DFT results

The (11-20) surface of SnGeSeTe in R3m (4.2 Å film) was studied in DFT (PBE), where its ionization potential (IP) equals 4.72 eV.

Within DFT (PBEsol), the (11-20) facet of trigonal GaAlAs2 in #156 (4.0 Å film) is found to have an ionization potential (IP) of 5.65 eV.

Within DFT-LDA, the (10-10) facet of wurtzite InN in #186 (15.3 Å film) is found to have an ionization potential (IP) of 5.34 eV.

The (010) facet of orthorhombic In3PAsSb in #44 (8.9 Å film) was studied in DFT (r2SCAN), where its ionization potential (IP) equals 4.90 eV.

Within PBE+rVV10L, a two-dimensional (2D) nanosheet of WSeS (remark: doubtful) is found to have an ionization potential (IP) of 5.09 eV.

A two-dimensional (2D) nanosheet of rhombohedral Bi2Te2S in #166 (3 layers) was studied in HSE06@PBE, where its ionization potential (IP) equals 5.15 eV.

Within PBE0, the (010) facet of monoclinic SnSiGe in #8 (8.4 Å film, hydrogen-capped) is found to have an ionization potential (IP) of 5.36 eV.

Within DFT (PBEsol), the (11-20) facet of trigonal Si2GeSn in #156 (8.2 Å film, hydrogen-capped) is found to have an ionization potential (IP) of 4.66 eV.

Within DFT (PBE), an In dopant on a Mo site in a sheet of WMoS4 (under +1% of biaxial strain in its plane, 16.7% In) is found to have an ionization potential (IP) of 5.34 eV.

A neutral Se-on-Te antisite (next to 1 Bi and 2 In) in a sheet of Bi2InSbTe3Se3 (20-atom cell) was studied in HSE06@PBE (remark: doubtful), where its ionization potential (IP) equals 5.72 eV.

The (10-10) surface of Mg2SnZn3S3Se3 in P31m (12.1 Å film) was studied in DFT (PBE), where its ionization potential (IP) equals 5.02 eV.

The (11-20) facet of rhombohedral Zn2PI in #160 (6.0 Å film) was studied in DFT (PBEsol), where its ionization potential (IP) equals 5.63 eV.

The (11-20) facet of trigonal Al2GaNP2 in #156 (5.5 Å film) was studied in DFT (PBE), where its ionization potential (IP) equals 5.20 eV.

A two-dimensional (2D) nanosheet of rhombohedral Bi2S3 in #166 (2 layers) was studied in r2SCAN+D3(BJ), where its ionization potential (IP) equals 6.36 eV.

The (010) facet of orthorhombic ZrGeO4 in #65 (16.9 Å film) was studied in DFT (r2SCAN), where its ionization potential (IP) equals 7.44 eV.

Within RPBE, the (100) facet of orthorhombic Ge2Si in #31 (5.9 Å film, hydrogen-capped) is found to have an ionization potential (IP) of 4.59 eV.

A two-dimensional (2D) nanosheet of rhombohedral Sb2Te3 in #166 (2 layers) was studied in DFT-LDA, where its ionization potential (IP) equals 4.94 eV.

Within RPBE+D3, the (010) surface of In2Al2N3P in Cm (3.5 Å film) is found to have an ionization potential (IP) of 5.53 eV.

Within DFT-LDA, a (11-20)-oriented slab of InGaN2 (about 8 Å thick (on the ordered crystal's own axes)) is found to have an ionization potential (IP) of 5.72 eV.

Within LAK, a two-dimensional (2D) nanosheet of AlIn5Te3Se3 (remark: doubtful) is found to have an ionization potential (IP) of 5.73 eV.

Within rVV10, a two-dimensional (2D) nanosheet of monoclinic SnPtSe4 in #10 (2 layers) is found to have an ionization potential (IP) of 5.57 eV.

Within hybrid DFT (HSE06), the (110) facet of tetragonal MgGeAs2 in #122 (4.2 Å film) is found to have an ionization potential (IP) of 5.79 eV.

A (110)-oriented slab of SnPbS2 (about 12 Å thick ({100} on the underlying cubic axes), with Mg for the outermost Pb) was studied in DFT (r2SCAN), where its ionization potential (IP) equals 4.32 eV.

A two-dimensional (2D) nanosheet of hexagonal SiC in #187 (2 layers) was studied in hybrid DFT (HSE06) (remark: doubtful), where its ionization potential (IP) equals 5.70 eV. In the lab, SiC (cubic, F-43m) shows an ionisation energy of 7 eV (photoemission threshold).